Simulation summary

Formula, Symmetry, Case, Functional, Remark, Result
cesium sodium selenide (CsNaSe), #187, -, AM05, -, m_h* (harmonic average over directions) 0.742 m0
Cs₄Na₂Li₂Te₃Se, #42, -, PBEsol, -, heat of formation -1.06 eV atom⁻¹
intermetallic ZrWIr₆, #187, on the lattice of TaWIr6, r2SCAN+D3(BJ), -, "near-Fermi-level density of states (DOS, window half-width ≈ 0.2 eV) 0.382 states/eV per atom"
B6P2AsSb3, P3m1, -0.8% biaxial strain in the (10-10) plane, HISS, -, cell volume per atom 14.6 Å³ per atom
beryllium mercury cadmium oxide (BeHgCdO₃), #44, -, SevenNet-0 (machine-learned potential), without LO-TO splitting, highest phonon wavenumber at q = 0 (without LO–TO splitting) 672 cm⁻¹
NaAuGeSe₂, #13, -, PBEsol, -, bulk modulus K 26 GPa
MgScPt, Cmcm, -, LDA, -, "near-Fermi-level density of states (DOS, window half-width ≈ 0.2 eV) 0.645 states/eV per atom"
copper silicide (Cu₇Si), #225, -, LDA, -, "near-Fermi-level density of states (DOS, window half-width ≈ 0.2 eV) 0.266 states/eV per atom"
NiAs-type magnesium telluride, -, +1% biaxial strain in the (0001) plane, PBEsol, without LO-TO splitting, highest phonon wavenumber at q = 0 (without LO–TO splitting) 304 cm⁻¹
HgMg₃Se₃Te, #156, -, HSE06, -, cell volume per atom 28.6 Å³ per atom
silver magnesium tin chloride (Ag₂MgSnCl₆), #146, -, r2SCAN+SOC, -, m_h* (harmonic average over directions) 1.856 m0
intermetallic HfMnRuRh, #216, -, HSE06, -, "elastic stiffness constant C44 101.4 GPa; maximum site-projected spin moment 4.274 Bohr magnetons; VRH Poisson's ratio 0.285; speed of sound (longitudinal, polycrystalline) 5.194 km/s; S-wave velocity of the polycrystalline material 2.847 km/s; elastic Debye temperature θ_D 378.1 K"